diamond cubic Si [Fd3̄m], complex of the hydrogen interstitial and platinum on a lattice site, charge -1, C1 but nearly Cs symmetry, local vibrational mode: the highest of 3, mainly a stretch of Pt-H | HSE06 at r2SCAN's lattice (remark: the ground state's spin is unsure) | vibrational wavenumber in the harmonic approximation using a cell with 64 sites and a single k point 2011 cm-1